compound	symmetry	system	functional	remark	result
palladium silicide (Pd₂Si)	P6̄2m	(202̄1) surface, outer planes as cut: Pd/Si/Pd/Pd2Si at depths of 0.0/0.1/0.4/0.5 Å	optB88-vdW//rev-vdW-DF2	not checked against measurements	surface energy per unit area (at mid-range chemical potentials) 1.49 J/m²
Rh(111) with 4.0 F per nm² on its terrace	-	etch step *RhF + *F → RhF2(g) (the Rh is an adatom, and takes F from the terrace), 0.99 nm² cell	r2SCAN+rVV10	not checked against measurements; its electronic state is in doubt; r2SCAN+rVV10's magnetism here may be an artefact; the open-shell product is less sure	ΔE_rxn (to separated products) 2.92 eV; desorption energy of the gas-phase product from its most stable adsorbed configuration found 3.59 eV
the gas-phase dissociation SeO2Cl2⁺ → SeOCl2 + O⁺	-	-	ωB97M-V//ωB97X-D3(BJ)	not checked against measurements	dissociation energy at 0 K 4.48 eV
NiZrP₂	P4/nmm	crystal structure from r2SCAN	PBEsol + Boltzmann transport with a constant relaxation time	the same calculation in r2SCAN missed its lab check on Hall coefficients for a constant mean free path; a component's sign depends on the scattering that is assumed; so anisotropic that a polycrystal's value can lie far from the mean	ordinary Hall coefficient R_0 at 295 K in a weak field parallel to a (negative for electron-like carriers) -3.51 ×10⁻¹⁰ m³/C; weak-field ordinary Hall constant at 295 K for a c-axis field (positive if hole-like) -3.80 ×10⁻¹⁰ m³/C; 295 K ordinary Hall coeff. (low field, avg. over directions, − for electrons, + for holes) -3.61 ×10⁻¹⁰ m³/C
Pt_2/4H-SiC(0001) with each topmost Si atom capped by one H	-	putative global minimum, including any reaction with the surface	GGA-PBEsol	the same calculation in r2SCAN+rVV10 missed its lab check; it reacts with the surface, and a lower structure may well be missing; the program warned about an electronic state	average binding energy per atom of the supported cluster, free-atom reference (positive = bound) 5.15 eV
gas-phase ion-pair formation e⁻ + GaMe2(StBu) → GaMe2⁺ + StBu⁻ + e⁻	-	-	ωB97M-V//ωB97X-D3(BJ)	not checked against measurements	0 K thermochemical threshold energy 7.45 eV
(001)-oriented rock-salt MgO/BeO superlattice	-	2 and 1 cation planes in turn, stress-free, space group Cc, pseudocubic axes a ≤ b, single domain at 0 K and fixed strain	r2SCAN+rVV10 with PBEsol's Born charges and ε∞	not checked against measurements; the rock-salt cell is probably only metastable; functionals give different forms of the rock-salt cell; functionals disagree over twofold along one direction; functionals give different space groups; r2SCAN+rVV10 misses the rise in permittivity seen in real (Be,Mg)O films	lowest principal value of the static dielectric constant κ 8.25; intermediate principal component of the diagonalized static dielectric tensor 8.57; largest principal zero-frequency dielectric constant 10.1
a-Ga-Zn-O (cation ratio Ga:Zn = 2:1)	-	Ga atom (bonded to 4 O at 1.80 to 2.00 Å), defect-free, melt-quenched sample 2	r2SCAN with semicore states	such values missed their lab check; a learned potential made the glass	NQCC C_Q for Ga-71 24.4 MHz